Calculated properties

hybrid DFT (HSE06) run on alpha-quartz silicon(IV) oxide, Al_Si-Cu_i associate, ground-state structure at each charge state q (remark: the supercell may bias an open shell's anisotropy; not checked against measurements) finished: ε(+1/0) − E_VBM at ΔV/V = -1.5% (hydrostatic) = 2.663 eV, ε(+1/0) − E_VBM at ΔV/V = +1.5% (hydrostatic) = 2.610 eV, Fermi level above EV at which the stable charge state changes between +1 and 0, with -2% biaxial strain in the (001) plane = 2.674 eV, Fermi level above EV at which the stable charge state changes between +1 and 0, with +2% biaxial strain in the (001) plane = 2.583 eV, (+1/0) charge transition level above the VBM at -1% strain under uniaxial stress along [100], most favorable defect orientation = 2.654 eV, (+1/0) charge transition level above the VBM at +1% strain under uniaxial stress along [100], most favorable defect orientation = 2.640 eV
hybrid DFT (HSE06) run on 4H-SiC (P63mc), Sc on Si's site next to interstitial C, in its lowest form at each charge (remark: not checked against measurements) finished: ε(+1/0) − E_VBM at ΔV/V = -1.5% (hydrostatic) = 1.600 eV, ε(+1/0) − E_VBM at ΔV/V = +1.5% (hydrostatic) = 1.592 eV, Fermi level above EV at which the stable charge state changes between +1 and 0, with -2% biaxial strain in the (001) plane = 1.509 eV, Fermi level above EV at which the stable charge state changes between +1 and 0, with +2% biaxial strain in the (001) plane = 1.565 eV, (+1/0) charge transition level above the VBM at -1% strain under uniaxial stress along [100], most favorable defect orientation = 1.499 eV, (+1/0) charge transition level above the VBM at +1% strain under uniaxial stress along [100], most favorable defect orientation = 1.561 eV
hybrid DFT (HSE06) run on w-aluminium nitride, Li_Al-Y_Al associate, ground-state structure at each charge state q (remark: not checked against measurements) finished: ε(-1/-2) − E_VBM at ΔV/V = -1.5% (hydrostatic) = 1.943 eV, ε(-1/-2) − E_VBM at ΔV/V = +1.5% (hydrostatic) = 1.885 eV, Fermi level above EV at which the stable charge state changes between -1 and -2, with -2% biaxial strain in the (001) plane = 2.134 eV, Fermi level above EV at which the stable charge state changes between -1 and -2, with +2% biaxial strain in the (001) plane = 1.715 eV, (-1/-2) charge transition level above the VBM at -1% strain under uniaxial stress along [100], most favorable defect orientation = 1.959 eV, (-1/-2) charge transition level above the VBM at +1% strain under uniaxial stress along [100], most favorable defect orientation = 1.871 eV
hybrid DFT (HSE06) run on ZrSiO4 (I41/amd), La on Zr's site next to a vacancy of O, in its lowest form at each charge (remark: the supercell may bias an open shell's anisotropy; not checked against measurements) finished: ε(-1/-2) − E_VBM at ΔV/V = -1.5% (hydrostatic) = 6.333 eV, ε(-1/-2) − E_VBM at ΔV/V = +1.5% (hydrostatic) = 6.211 eV, Fermi level above EV at which the stable charge state changes between -1 and -2, with -2% biaxial strain in the (001) plane = 6.235 eV, Fermi level above EV at which the stable charge state changes between -1 and -2, with +2% biaxial strain in the (001) plane = 6.289 eV, (-1/-2) charge transition level above the VBM at -1% strain under uniaxial stress along [100], most favorable defect orientation = 6.251 eV, (-1/-2) charge transition level above the VBM at +1% strain under uniaxial stress along [100], most favorable defect orientation = 6.265 eV
hybrid DFT (HSE06) run on c-diindium trioxide, Al_In-Mo_In associate, ground-state structure at each charge state q (remark: the supercell may bias an open shell's anisotropy; its two charges lie on unlike sites or axes; not checked against measurements) finished: ε(+3/+2) − E_VBM at ΔV/V = -1.5% (hydrostatic) = 1.593 eV, ε(+3/+2) − E_VBM at ΔV/V = +1.5% (hydrostatic) = 1.678 eV, charge transition level ε(+3/+2) relative to the VBM at -2% biaxial strain in the (001) plane, most favorable defect orientation = 1.534 eV, charge transition level ε(+3/+2) relative to the VBM at +2% biaxial strain in the (001) plane, most favorable defect orientation = 1.633 eV, (+3/+2) charge transition level above the VBM at -1% strain under uniaxial stress along [110], most favorable defect orientation = 1.616 eV, (+3/+2) charge transition level above the VBM at +1% strain under uniaxial stress along [110], most favorable defect orientation = 1.641 eV
hybrid DFT (HSE06) run on monoclinic HfO2 (P21/c), Y on Hf's site next to a vacancy of O, in its lowest form at each charge (remark: the supercell may bias an open shell's anisotropy; its two charges lie on unlike sites or axes; not checked against measurements) finished: ε(0/-1) − E_VBM at ΔV/V = -1.5% (hydrostatic) = 4.533 eV, ε(0/-1) − E_VBM at ΔV/V = +1.5% (hydrostatic) = 4.522 eV, Fermi level above EV at which the stable charge state changes between 0 and -1, with -2% biaxial strain in the (001) plane = 4.661 eV, Fermi level above EV at which the stable charge state changes between 0 and -1, with +2% biaxial strain in the (001) plane = 4.443 eV, ε(0/-1) − E_VBM under [100] uniaxial stress at -1% strain = 4.547 eV, ε(0/-1) − E_VBM under [100] uniaxial stress at +1% strain = 4.497 eV
hybrid DFT (HSE06) run on c-elemental silicon, In_Si-Ni_i associate, ground-state structure at each charge state q finished: ε(0/-1) − E_VBM at ΔV/V = -1.5% (hydrostatic) = 0.653 eV, ε(0/-1) − E_VBM at ΔV/V = +1.5% (hydrostatic) = 0.706 eV, charge transition level ε(0/-1) relative to the VBM at -2% biaxial strain in the (001) plane, most favorable defect orientation = 0.626 eV, charge transition level ε(0/-1) relative to the VBM at +2% biaxial strain in the (001) plane, most favorable defect orientation = 0.594 eV, (0/-1) charge transition level above the VBM at -1% strain under uniaxial stress along [110], most favorable defect orientation = 0.652 eV, (0/-1) charge transition level above the VBM at +1% strain under uniaxial stress along [110], most favorable defect orientation = 0.664 eV
hybrid DFT (HSE06) run on HfZrO4 (Pc), Sr on Hf's site next to interstitial H, an ordered alloy, in its lowest form at each charge (remark: not checked against measurements) finished: ε(-1/-3) − E_VBM at ΔV/V = -1.5% (hydrostatic) = 4.094 eV, ε(-1/-3) − E_VBM at ΔV/V = +1.5% (hydrostatic) = 4.047 eV, Fermi level above EV at which the stable charge state changes between -1 and -3, with -2% biaxial strain in the (001) plane = 4.000 eV, Fermi level above EV at which the stable charge state changes between -1 and -3, with +2% biaxial strain in the (001) plane = 4.116 eV, ε(-1/-3) − E_VBM under [100] uniaxial stress at -1% strain = 4.042 eV, ε(-1/-3) − E_VBM under [100] uniaxial stress at +1% strain = 4.088 eV
hybrid DFT (HSE06) run on carbon (C) (Fd-3m), Be_C-Si_C associate, ground-state structure at each charge state q (remark: the pair may not be bound) finished: ε(-1/-2) − E_VBM at ΔV/V = -1.5% (hydrostatic) = 4.521 eV, ε(-1/-2) − E_VBM at ΔV/V = +1.5% (hydrostatic) = 4.409 eV, charge transition level ε(-1/-2) relative to the VBM at -2% biaxial strain in the (001) plane, most favorable defect orientation = 4.474 eV, charge transition level ε(-1/-2) relative to the VBM at +2% biaxial strain in the (001) plane, most favorable defect orientation = 4.100 eV, (-1/-2) charge transition level above the VBM at -1% strain under uniaxial stress along [110], most favorable defect orientation = 4.511 eV, (-1/-2) charge transition level above the VBM at +1% strain under uniaxial stress along [110], most favorable defect orientation = 4.428 eV
hybrid DFT (HSE06) run on corundum (aluminum(III) oxide), Os_Al, ground-state structure at each charge state q (remark: the supercell may bias an open shell's anisotropy; not checked against measurements) finished: ε(0/-1) − E_VBM at ΔV/V = -1.5% (hydrostatic) = 4.975 eV, ε(0/-1) − E_VBM at ΔV/V = +1.5% (hydrostatic) = 4.909 eV, Fermi level above EV at which the stable charge state changes between 0 and -1, with -2% biaxial strain in the (001) plane = 4.918 eV, Fermi level above EV at which the stable charge state changes between 0 and -1, with +2% biaxial strain in the (001) plane = 4.687 eV, (0/-1) charge transition level above the VBM at -1% strain under uniaxial stress along [100], most favorable defect orientation = 4.941 eV, (0/-1) charge transition level above the VBM at +1% strain under uniaxial stress along [100], most favorable defect orientation = 4.900 eV
hybrid DFT (HSE06) run on zircon-type hafnium(IV) silicate, Si_Hf-V_Hf associate, ground-state structure at each charge state q (remark: the supercell may bias an open shell's anisotropy; not checked against measurements) finished: ε(-1/-2) − E_VBM at ΔV/V = -1.5% (hydrostatic) = 1.532 eV, ε(-1/-2) − E_VBM at ΔV/V = +1.5% (hydrostatic) = 1.449 eV, Fermi level above EV at which the stable charge state changes between -1 and -2, with -2% biaxial strain in the (001) plane = 1.566 eV, Fermi level above EV at which the stable charge state changes between -1 and -2, with +2% biaxial strain in the (001) plane = 1.397 eV, (-1/-2) charge transition level above the VBM at -1% strain under uniaxial stress along [100], most favorable defect orientation = 1.508 eV, (-1/-2) charge transition level above the VBM at +1% strain under uniaxial stress along [100], most favorable defect orientation = 1.470 eV
hybrid DFT (HSE06) run on tetragonal rutile tin(IV) oxide, Os_Sn, ground-state structure at each charge state q (remark: the supercell may bias an open shell's anisotropy; not checked against measurements) finished: ε(+2/+1) − E_VBM at ΔV/V = -1.5% (hydrostatic) = 0.933 eV, ε(+2/+1) − E_VBM at ΔV/V = +1.5% (hydrostatic) = 0.919 eV, Fermi level above EV at which the stable charge state changes between +2 and +1, with -2% biaxial strain in the (001) plane = 1.074 eV, Fermi level above EV at which the stable charge state changes between +2 and +1, with +2% biaxial strain in the (001) plane = 0.813 eV, ε(+2/+1) − E_VBM under [100] uniaxial stress at -1% strain = 0.939 eV, ε(+2/+1) − E_VBM under [100] uniaxial stress at +1% strain = 0.912 eV
hybrid DFT (HSE06) run on β-Si3N4 (P63/m), Hf on Si's site next to Mg on Si's site, in its lowest form at each charge (remark: the supercell may bias an open shell's anisotropy; its two charges lie on unlike sites or axes; not checked against measurements) finished: ε(0/-1) − E_VBM at ΔV/V = -1.5% (hydrostatic) = 0.868 eV, ε(0/-1) − E_VBM at ΔV/V = +1.5% (hydrostatic) = 0.791 eV, Fermi level above EV at which the stable charge state changes between 0 and -1, with -2% biaxial strain in the (001) plane = 0.476 eV, Fermi level above EV at which the stable charge state changes between 0 and -1, with +2% biaxial strain in the (001) plane = 1.218 eV, (0/-1) charge transition level above the VBM at -1% strain under uniaxial stress along [100], most favorable defect orientation = 0.723 eV, (0/-1) charge transition level above the VBM at +1% strain under uniaxial stress along [100], most favorable defect orientation = 0.857 eV
hybrid DFT (HSE06) run on sinoite (disilicon dinitride oxide), N_O-H_i associate, ground-state structure at each charge state q (remark: the pair may not be bound; not checked against measurements) finished: ε(0/-2) − E_VBM at ΔV/V = -1.5% (hydrostatic) = 5.561 eV, ε(0/-2) − E_VBM at ΔV/V = +1.5% (hydrostatic) = 5.427 eV, Fermi level above EV at which the stable charge state changes between 0 and -2, with -2% biaxial strain in the (001) plane = 5.703 eV, Fermi level above EV at which the stable charge state changes between 0 and -2, with +2% biaxial strain in the (001) plane = 5.329 eV, ε(0/-2) − E_VBM under [100] uniaxial stress at -1% strain = 5.556 eV, ε(0/-2) − E_VBM under [100] uniaxial stress at +1% strain = 5.420 eV
hybrid DFT (HSE06) run on zinc blende indium monophosphide, Fe_In, ground-state structure at each charge state q (remark: a doubtful electronic state) finished: ε(0/-1) − E_VBM at ΔV/V = -1.5% (hydrostatic) = 0.599 eV, ε(0/-1) − E_VBM at ΔV/V = +1.5% (hydrostatic) = 0.579 eV, Fermi level above EV at which the stable charge state changes between 0 and -1, with -2% biaxial strain in the (001) plane = 0.512 eV, Fermi level above EV at which the stable charge state changes between 0 and -1, with +2% biaxial strain in the (001) plane = 0.441 eV, ε(0/-1) − E_VBM under [110] uniaxial stress at -1% strain = 0.544 eV, ε(0/-1) − E_VBM under [110] uniaxial stress at +1% strain = 0.553 eV
hybrid DFT (HSE06) run on CaF2 (Fm-3m), La on Ca's site next to interstitial F, in its lowest form at each charge (remark: the supercell may bias an open shell's anisotropy; not checked against measurements) finished: ε(+1/0) − E_VBM at ΔV/V = -1.5% (hydrostatic) = 1.219 eV, ε(+1/0) − E_VBM at ΔV/V = +1.5% (hydrostatic) = 1.258 eV, charge transition level ε(+1/0) relative to the VBM at -2% biaxial strain in the (001) plane, most favorable defect orientation = 1.129 eV, charge transition level ε(+1/0) relative to the VBM at +2% biaxial strain in the (001) plane, most favorable defect orientation = 1.155 eV, (+1/0) charge transition level above the VBM at -1% strain under uniaxial stress along [110], most favorable defect orientation = 1.240 eV, (+1/0) charge transition level above the VBM at +1% strain under uniaxial stress along [110], most favorable defect orientation = 1.243 eV